Relaxed structures from a DFT study of Ir on Si's site at the Lomer edge dislocation in Si (Fd-3m)

They can include metastable forms and reference structures, such as a clean host or a free molecule. Learned potentials proposed many of the starting structures, and made any amorphous part.

The defect in the dipole's cell (IrSi559, charge -1), relaxed in r2SCAN:
560
Lattice="19.118 -19.3038 -1.9265 19.1181 19.3038 1.9234 0 0 15.3992" pbc="T T T"
Si 19.195 -17.248 -0.002
Si 21.212 -15.866 -0.002
Si 17.384 -15.842 -0.002
Si 15.889 -11.679 -0.001
Si 19.625 -11.739 -0.001
Si 23.467 -11.732 -0.002
Si 12.118 -11.561 -0.004
Si 25.448 -10.369 -0.001
Si 14.042 -10.296 -0.002
Si 17.779 -10.317 -0.001
Si 21.549 -10.345 -0.002
Si 8.274 -6.473 0
Si 12.114 -6.475 -0.001
Si 15.828 -6.308 -0.001
Si 19.532 -6.194 0.002
Si 23.4 -6.165 0
Si 27.355 -6.038 0
Si 31.279 -6.042 0.001
Si 10.194 -5.238 -0.001
Si 6.491 -5.022 0
Si 13.897 -5.024 -0.001
Si 17.581 -4.813 -0.002
Si 21.396 -4.807 0
Si 25.295 -4.74 0
Si 33.337 -4.739 0
Si 29.324 -4.582 0.003
Si 9.006 -1.243 -0.001
Si 11.389 -1.243 -0.001
Si 5.41 -0.765 0
Si 14.986 -0.761 -0.003
Si 1.538 -0.708 0
Si 18.873 -0.69 -0.011
Si 35.9 -0.664 -0.003
Si 22.756 -0.638 -0.036
Si 26.705 -0.608 0.014
Si 31.955 -0.544 -0.003
Si 24.119 2.069 1.818
Si 18.846 -18.592 1.924
Si 17.575 -14.485 1.923
Si 21.392 -14.495 1.923
Si 19.527 -13.106 1.924
Si 23.394 -13.135 1.923
Si 15.821 -12.991 1.925
Si 10.186 -9.024 1.92
Si 14.046 -9.011 1.923
Si 17.781 -8.982 1.926
Si 21.551 -8.954 1.924
Si 25.449 -8.934 1.924
Si 29.313 -8.929 1.924
Si 12.118 -7.754 1.922
Si 8.261 -7.748 1.925
Si 15.891 -7.622 1.924
Si 19.626 -7.56 1.926
Si 23.47 -7.568 1.924
Si 27.378 -7.485 1.925
Si 10.197 -3.992 1.924
Si 6.586 -3.72 1.924
Si 13.809 -3.722 1.924
Si 17.4 -3.451 1.92
Si 21.234 -3.417 1.912
Si 25.178 -3.338 1.923
Si 33.463 -3.339 1.923
Si 29.331 -3.13 1.937
Si 8.508 -2.477 1.924
Si 11.886 -2.478 1.924
Si 4.988 -2.098 1.925
Si 15.407 -2.098 1.922
Si 19.21 -2.04 1.914
Si 23.079 -1.996 1.907
Si 35.569 -2.018 1.922
Si 27.1 -1.921 1.939
Si 31.569 -1.895 1.924
Si 7.939 1.896 1.924
Si 12.453 1.895 1.924
Si 3.936 2.022 1.925
Si 16.459 2.024 1.921
Si 20.324 2.059 1.911
Si 34.515 2.101 1.921
Si 27.616 2.468 1.909
Si 30.997 2.478 1.92
Si 10.195 3.11 1.924
Si 6.043 3.343 1.924
Si 14.349 3.342 1.923
Si 18.3 3.44 1.918
Si 22.134 3.462 1.883
Si 25.691 3.714 1.903
Si 32.918 3.724 1.922
Si 29.302 3.986 1.917
Si 8.256 7.483 1.925
Si 12.13 7.482 1.925
Si 16.035 7.573 1.926
Si 19.861 7.585 1.937
Si 23.611 7.624 1.919
Si 27.363 7.725 1.909
Si 10.194 8.925 1.925
Si 14.056 8.934 1.926
Si 17.944 8.973 1.934
Si 21.721 8.987 1.924
Si 25.454 9.01 1.923
Si 29.297 8.997 1.916
Si 23.681 12.995 1.924
Si 16.11 13.14 1.927
Si 19.976 13.111 1.925
Si 18.112 14.499 1.925
Si 21.929 14.488 1.924
Si 19.195 -17.248 3.849
Si 21.213 -15.866 3.848
Si 17.385 -15.842 3.848
Si 19.625 -11.739 3.849
Si 23.467 -11.732 3.849
Si 12.12 -11.561 3.849
Si 25.448 -10.369 3.849
Si 14.044 -10.295 3.849
Si 21.549 -10.344 3.849
Si 8.276 -6.472 3.848
Si 12.112 -6.479 3.848
Si 15.829 -6.307 3.848
Si 19.538 -6.183 3.846
Si 23.399 -6.162 3.848
Si 27.354 -6.036 3.85
Si 10.196 -5.238 3.849
Si 6.493 -5.022 3.849
Si 13.897 -5.027 3.848
Si 17.582 -4.81 3.846
Si 21.404 -4.79 3.843
Si 25.292 -4.737 3.847
Si 33.335 -4.735 3.849
Si 9.006 -1.243 3.849
Si 11.389 -1.244 3.849
Si 5.411 -0.764 3.85
Si 14.984 -0.764 3.847
Si 1.538 -0.707 3.85
Si 18.86 -0.704 3.845
Si 22.733 -0.66 3.841
Si 35.9 -0.664 3.847
Si 26.669 -0.55 3.843
Si 31.956 -0.542 3.848
Si 7.546 0.545 3.849
Si 12.847 0.544 3.848
Si 3.603 0.669 3.85
Si 16.792 0.67 3.846
Si 20.669 0.719 3.841
Si 24.536 0.775 3.812
Si 34.091 0.768 3.847
Si 28.116 1.247 3.843
Si 30.498 1.247 3.846
Si 10.195 4.571 3.849
Si 6.169 4.741 3.849
Si 14.223 4.739 3.849
Si 18.118 4.806 3.846
Si 21.939 4.802 3.829
Si 25.601 5.008 3.836
Si 33.012 5.024 3.847
Si 29.305 5.232 3.844
Si 8.232 6.035 3.85
Si 12.159 6.033 3.849
Si 16.115 6.166 3.848
Si 19.984 6.192 3.843
Si 23.68 6.307 3.842
Si 27.381 6.462 3.843
Si 31.225 6.469 3.846
Si 21.724 10.321 3.849
Si 25.457 10.292 3.848
Si 23.614 11.681 3.848
Si 22.118 15.846 3.848
Si 18.291 15.871 3.849
Si 20.309 17.252 3.848
Si 15.891 -11.679 3.85
Si 17.781 -10.317 3.851
Si 31.28 -6.043 3.854
Si 29.324 -4.584 3.856
Si 14.059 10.368 3.852
Si 17.95 10.356 3.856
Si 16.034 11.741 3.854
Si 19.879 11.743 3.85
Si 12.134 11.817 3.853
Si 18.846 -18.592 5.774
Si 17.574 -14.485 5.774
Si 21.392 -14.496 5.773
Si 19.527 -13.107 5.773
Si 23.394 -13.136 5.773
Si 15.82 -12.993 5.774
Si 10.187 -9.023 5.778
Si 14.048 -9.01 5.774
Si 17.786 -8.976 5.774
Si 21.551 -8.951 5.773
Si 25.449 -8.933 5.773
Si 29.313 -8.929 5.773
Si 12.119 -7.754 5.775
Si 8.262 -7.748 5.773
Si 15.892 -7.62 5.774
Si 19.632 -7.55 5.774
Si 23.469 -7.565 5.774
Si 27.377 -7.484 5.774
Si 10.196 -3.992 5.774
Si 6.585 -3.72 5.774
Si 13.808 -3.722 5.773
Si 17.397 -3.455 5.773
Si 21.226 -3.425 5.774
Si 25.168 -3.34 5.774
Si 33.46 -3.338 5.773
Si 29.314 -3.113 5.774
Si 8.508 -2.477 5.773
Si 11.886 -2.478 5.774
Si 4.987 -2.098 5.774
Si 15.406 -2.098 5.773
Si 19.205 -2.045 5.773
Si 23.07 -2.008 5.774
Si 35.567 -2.018 5.772
Si 27.058 -1.889 5.776
Si 31.565 -1.892 5.774
Si 7.939 1.895 5.774
Si 12.454 1.894 5.774
Si 3.936 2.022 5.775
Si 16.459 2.022 5.773
Si 20.32 2.055 5.773
Si 24.112 2.091 5.774
Si 34.516 2.101 5.772
Si 27.619 2.475 5.773
Si 30.996 2.477 5.773
Si 10.196 3.109 5.774
Si 6.043 3.342 5.774
Si 14.35 3.341 5.774
Si 18.3 3.438 5.773
Si 22.128 3.463 5.771
Si 25.698 3.722 5.773
Si 32.918 3.723 5.772
Si 29.307 3.991 5.773
Si 8.257 7.483 5.775
Si 12.133 7.481 5.774
Si 16.041 7.567 5.774
Si 19.885 7.555 5.772
Si 23.612 7.615 5.772
Si 27.373 7.734 5.773
Si 10.196 8.924 5.775
Si 14.062 8.93 5.774
Si 17.959 8.954 5.773
Si 21.726 8.982 5.772
Si 25.454 9.005 5.772
Si 29.303 9.004 5.772
Si 23.683 12.995 5.772
Si 16.107 13.146 5.774
Si 19.976 13.112 5.773
Si 18.112 14.501 5.774
Si 21.929 14.489 5.773
Si 19.195 -17.248 7.699
Si 21.212 -15.867 7.698
Si 17.384 -15.842 7.699
Si 15.889 -11.679 7.698
Si 19.624 -11.739 7.698
Si 23.466 -11.732 7.697
Si 12.118 -11.561 7.702
Si 25.447 -10.369 7.698
Si 14.042 -10.295 7.699
Si 17.78 -10.317 7.697
Si 21.548 -10.345 7.697
Si 8.274 -6.473 7.698
Si 12.114 -6.474 7.698
Si 15.83 -6.306 7.699
Si 19.539 -6.183 7.701
Si 23.4 -6.162 7.699
Si 27.354 -6.036 7.698
Si 31.279 -6.042 7.694
Si 10.194 -5.238 7.699
Si 6.492 -5.022 7.698
Si 13.898 -5.024 7.699
Si 17.583 -4.81 7.7
Si 21.405 -4.79 7.705
Si 25.293 -4.736 7.7
Si 33.337 -4.738 7.696
Si 29.323 -4.581 7.694
Si 9.006 -1.244 7.699
Si 11.389 -1.244 7.699
Si 5.411 -0.765 7.7
Si 14.984 -0.764 7.699
Si 1.538 -0.708 7.7
Si 18.86 -0.704 7.701
Si 22.734 -0.659 7.708
Si 35.9 -0.664 7.697
Si 26.668 -0.549 7.709
Si 31.956 -0.542 7.699
Si 7.546 0.544 7.699
Si 12.847 0.544 7.699
Si 3.603 0.668 7.7
Si 16.792 0.67 7.7
Si 20.668 0.719 7.705
Si 24.536 0.776 7.738
Si 34.091 0.768 7.697
Si 28.115 1.248 7.703
Si 30.497 1.247 7.7
Si 10.195 4.571 7.699
Si 6.168 4.741 7.699
Si 14.222 4.739 7.699
Si 18.118 4.806 7.7
Si 21.937 4.804 7.712
Si 25.601 5.009 7.708
Si 33.011 5.023 7.698
Si 29.305 5.232 7.702
Si 8.232 6.034 7.699
Si 12.159 6.033 7.699
Si 16.115 6.166 7.699
Si 19.983 6.193 7.701
Si 23.68 6.308 7.701
Si 27.381 6.462 7.703
Si 31.224 6.469 7.699
Si 21.724 10.322 7.696
Si 25.458 10.293 7.695
Si 14.06 10.365 7.698
Si 17.949 10.358 7.689
Si 16.034 11.741 7.693
Si 19.879 11.744 7.696
Si 23.614 11.682 7.696
Si 12.137 11.812 7.7
Si 22.118 15.846 7.698
Si 18.29 15.871 7.699
Si 20.308 17.252 7.698
Si 18.846 -18.593 9.624
Si 17.572 -14.485 9.624
Si 21.39 -14.495 9.623
Si 19.525 -13.107 9.623
Si 23.392 -13.135 9.622
Si 15.818 -12.992 9.623
Si 10.189 -9.017 9.624
Si 14.047 -9.009 9.623
Si 17.782 -8.982 9.622
Si 21.551 -8.954 9.622
Si 25.449 -8.934 9.622
Si 29.313 -8.929 9.622
Si 12.121 -7.75 9.623
Si 8.26 -7.747 9.624
Si 15.891 -7.621 9.623
Si 19.627 -7.56 9.621
Si 23.47 -7.568 9.622
Si 27.378 -7.485 9.622
Si 10.196 -3.992 9.623
Si 6.585 -3.721 9.624
Si 13.809 -3.721 9.624
Si 17.4 -3.452 9.625
Si 21.234 -3.416 9.636
Si 25.178 -3.337 9.625
Si 33.464 -3.341 9.622
Si 29.327 -3.125 9.615
Si 8.507 -2.477 9.623
Si 11.886 -2.478 9.624
Si 4.987 -2.099 9.624
Si 15.407 -2.097 9.624
Si 19.209 -2.041 9.632
Si 23.08 -1.995 9.642
Si 35.569 -2.019 9.622
Si 27.092 -1.913 9.62
Si 31.569 -1.897 9.622
Si 7.939 1.895 9.624
Si 12.453 1.895 9.624
Si 3.936 2.022 9.624
Si 16.458 2.023 9.626
Si 20.322 2.06 9.634
Si 34.515 2.101 9.623
Si 27.614 2.469 9.637
Si 30.996 2.477 9.627
Si 10.195 3.109 9.624
Si 6.042 3.342 9.624
Si 14.348 3.342 9.625
Si 18.299 3.44 9.629
Si 25.69 3.715 9.643
Si 32.917 3.722 9.623
Si 29.301 3.986 9.628
Si 8.256 7.483 9.624
Si 12.13 7.482 9.624
Si 16.035 7.571 9.622
Si 19.858 7.59 9.604
Si 23.612 7.626 9.623
Si 27.364 7.726 9.636
Si 10.194 8.925 9.624
Si 14.057 8.932 9.623
Si 17.941 8.975 9.611
Si 21.72 8.988 9.62
Si 25.454 9.011 9.621
Si 29.297 8.998 9.628
Si 23.682 12.995 9.621
Si 16.11 13.14 9.621
Si 19.975 13.111 9.622
Si 18.112 14.5 9.622
Si 21.929 14.488 9.622
Si 24.115 2.074 9.729
Si 22.131 3.465 9.658
Si 19.192 -17.247 11.548
Si 21.211 -15.866 11.548
Si 17.381 -15.843 11.548
Si 15.89 -11.679 11.548
Si 19.625 -11.739 11.548
Si 23.467 -11.732 11.547
Si 12.119 -11.559 11.548
Si 25.447 -10.369 11.548
Si 14.043 -10.295 11.548
Si 17.78 -10.317 11.548
Si 21.549 -10.345 11.548
Si 8.273 -6.472 11.549
Si 12.113 -6.474 11.548
Si 15.828 -6.308 11.548
Si 19.532 -6.193 11.545
Si 23.4 -6.165 11.547
Si 27.355 -6.038 11.547
Si 31.279 -6.043 11.546
Si 10.194 -5.238 11.549
Si 6.491 -5.022 11.549
Si 13.897 -5.024 11.549
Si 17.581 -4.813 11.548
Si 21.397 -4.807 11.547
Si 25.295 -4.741 11.548
Si 33.337 -4.739 11.547
Si 29.324 -4.583 11.545
Si 9.005 -1.244 11.548
Si 11.388 -1.244 11.549
Si 5.41 -0.765 11.549
Si 14.984 -0.762 11.549
Si 1.538 -0.708 11.549
Si 35.9 -0.665 11.547
Si 26.689 -0.595 11.546
Si 31.957 -0.544 11.549
Si 7.546 0.544 11.549
Si 12.846 0.545 11.549
Si 3.602 0.668 11.55
Si 34.091 0.765 11.547
Si 30.496 1.243 11.55
Si 10.192 4.571 11.549
Si 6.166 4.741 11.549
Si 14.214 4.742 11.549
Si 18.103 4.818 11.549
Si 21.866 4.883 11.534
Si 33.007 5.025 11.548
Si 8.229 6.035 11.549
Si 12.153 6.034 11.549
Si 16.104 6.17 11.547
Si 19.937 6.245 11.527
Si 23.667 6.313 11.545
Si 31.216 6.466 11.55
Si 21.721 10.323 11.546
Si 25.455 10.294 11.547
Si 14.058 10.367 11.547
Si 17.95 10.355 11.545
Si 16.035 11.739 11.547
Si 19.877 11.745 11.547
Si 23.612 11.682 11.546
Si 12.134 11.816 11.547
Si 22.118 15.844 11.548
Si 18.291 15.87 11.548
Si 20.309 17.251 11.548
Si 18.868 -0.692 11.556
Si 22.747 -0.638 11.586
Si 16.792 0.672 11.553
Si 20.676 0.734 11.572
Si 28.117 1.222 11.557
Si 25.568 4.98 11.591
Si 29.292 5.232 11.553
Si 27.355 6.443 11.563
Si 24.611 0.747 11.72
Si 18.846 -18.592 13.473
Si 17.572 -14.485 13.472
Si 21.39 -14.495 13.472
Si 19.525 -13.107 13.473
Si 23.392 -13.135 13.472
Si 15.818 -12.992 13.473
Si 10.189 -9.017 13.473
Si 14.047 -9.01 13.473
Si 17.783 -8.981 13.473
Si 21.551 -8.953 13.473
Si 25.45 -8.934 13.473
Si 29.313 -8.928 13.473
Si 12.121 -7.75 13.473
Si 8.26 -7.747 13.474
Si 15.892 -7.621 13.473
Si 19.628 -7.559 13.473
Si 23.47 -7.567 13.473
Si 27.378 -7.484 13.473
Si 10.195 -3.992 13.474
Si 6.585 -3.721 13.474
Si 13.808 -3.721 13.474
Si 17.397 -3.455 13.473
Si 21.219 -3.444 13.473
Si 25.179 -3.346 13.473
Si 33.465 -3.341 13.473
Si 29.328 -3.131 13.473
Si 8.507 -2.477 13.473
Si 11.885 -2.478 13.474
Si 4.987 -2.099 13.474
Si 15.406 -2.098 13.473
Si 19.207 -2.049 13.472
Si 23.058 -2.04 13.474
Si 35.569 -2.02 13.472
Si 27.1 -1.925 13.474
Si 31.569 -1.899 13.473
Si 7.937 1.896 13.474
Si 12.448 1.896 13.474
Si 3.934 2.022 13.474
Si 16.451 2.032 13.473
Ir 23.919 2.045 13.491
Si 20.343 2.117 13.471
Si 34.51 2.101 13.472
Si 27.579 2.462 13.472
Si 30.985 2.483 13.471
Si 10.192 3.109 13.474
Si 6.041 3.343 13.474
Si 14.342 3.343 13.474
Si 18.29 3.447 13.473
Si 22.114 3.593 13.457
Si 25.562 3.567 13.471
Si 32.91 3.723 13.471
Si 29.276 3.979 13.472
Si 8.256 7.483 13.474
Si 12.129 7.483 13.474
Si 16.034 7.573 13.474
Si 19.863 7.583 13.473
Si 23.607 7.624 13.471
Si 27.37 7.739 13.472
Si 10.193 8.926 13.474
Si 14.056 8.934 13.474
Si 17.946 8.971 13.473
Si 21.719 8.989 13.472
Si 25.45 9.009 13.472
Si 29.302 9.005 13.472
Si 23.681 12.994 13.472
Si 16.11 13.14 13.474
Si 19.975 13.111 13.473
Si 18.112 14.499 13.473
Si 21.928 14.488 13.473
Si 24.639 0.725 15.238
Si 7.546 0.545 15.399
Si 12.847 0.545 15.398
Si 3.603 0.669 15.399
Si 16.794 0.673 15.393
Si 20.683 0.736 15.372
Si 34.09 0.766 15.396
Si 28.118 1.221 15.388
Si 30.498 1.246 15.395
Si 10.192 4.572 15.399
Si 6.167 4.741 15.399
Si 14.215 4.742 15.398
Si 18.104 4.818 15.397
Si 21.873 4.871 15.398
Si 25.57 4.979 15.355
Si 33.007 5.025 15.395
Si 29.294 5.232 15.391
Si 8.23 6.035 15.399
Si 12.154 6.035 15.399
Si 16.104 6.171 15.4
Si 19.943 6.238 15.414
Si 23.668 6.31 15.396
Si 27.356 6.442 15.381
Si 31.217 6.467 15.394
Si 21.721 10.323 15.398
Si 25.455 10.294 15.397
Si 14.058 10.368 15.4
Si 17.95 10.355 15.401
Si 16.034 11.74 15.4
Si 19.877 11.744 15.399
Si 23.612 11.682 15.398
Si 12.134 11.817 15.4
Si 22.118 15.844 15.398
Si 18.292 15.87 15.399
Si 20.309 17.251 15.398
